Formula & Symmetry & System & Functional & Result \\
\hline
BaCoSi2 & Pmmn & Ca substituting for Ba, 1 in 8 & r²SCAN & density of states within about 0.4 eV of the Fermi level 0.505 states/eV per atom \\
Hf2TiSe2Te4 & - & point defect Bi_Te (next to 3 Hf) in a sheet, substitution level 1/12 & PBEsol & density of states within about 0.4 eV of the Fermi level 0.382 states/eV per atom \\
orthorhombic BaCu3O4 & No. 65 & point defect Al_Cu (site 2 of 2), substitution level 1/12 & PBEsol & density of states within about 0.4 eV of the Fermi level 0.306 states/eV per atom; spin polarisation near the Fermi level -2.59 %; largest spin moment on one atom 0.291 μB \\
Mg2In9Sn & P4/mmm & Ca substituting for Mg, 1 in 4 & optPBE-vdW & density of states within about 0.4 eV of the Fermi level 0.450 states/eV per atom \\